Calculated properties

Q: What does PBE give for the (111) face of PtRu$_3$ (Pm$\bar{3}$m) (6.6 Å thin film)?
A: The E$_{vac}$ − E$_F$ is 5.17 eV.

Q: What does LDA give for the (11$\bar{2}$0) face of WC-type niobium nitride (8.7 Å thin film)?
A: The average nearest-neighbor distance ⟨d$_{NN}$⟩ is 2.131 Å, the slab thickness d between the centres of the outermost atoms is 7.120 Å and the min. internuclear distance is 2.033 Å.

Q: What does AM05 give for the (110) surface of TaMo2 (Fmmm) (6.6 Å film)?
A: The N(E) within ~0.2 eV of E$_F$ is 1.102 states/eV per atom.

Q: What does r2SCAN give for the (11$\bar{2}$0) face of ordered Si$_{0.5}$Ge$_{0.25}$Sn$_{0.25}$ (R3m) (film thickness: 8.2 Å, termination: H)?
A: The electron affinity is 3.40 eV.

Q: What does PBE give for the (100) surface of Hf2VC3 (C2/m) (13.5 Å film)?
A: The E$_{vac}$ − E$_F$ is 3.95 eV.

Q: What does r2SCAN give for the (001) face of Ag$_2$CO$_3$ (silver carbonate) (P2$_1$/m) (9.8 Å thin film)?
A: The electron affinity is 4.98 eV.

Q: What does PBE+D3(BJ) give for ZnSnSe$_2$ (R3m)?
A: The bulk modulus K is 28 GPa.

Task: estimate the r2SCAN result for a neutral selenium-on-molybdenum antisite defect (Se$_{\mathrm{Mo}}$) in ordered W$_{0.5}$Mo$_{0.5}$SSe (P3m1) (24-atom supercell at -1.5% equibiaxial strain parallel to (0001), pure elements as reservoirs) (remark: doubtful: it includes the strain energy of another functional's geometry).
Answer: formation enthalpy 6.73 eV